Computed values

* Cs₂NiAtO₆ (C2/m): r2SCAN+U minimum Ni–O interatomic distance 1.91 angstrom, minimum At–O interatomic distance 1.97 angstrom, minimum Cs–O interatomic distance 3.19 angstrom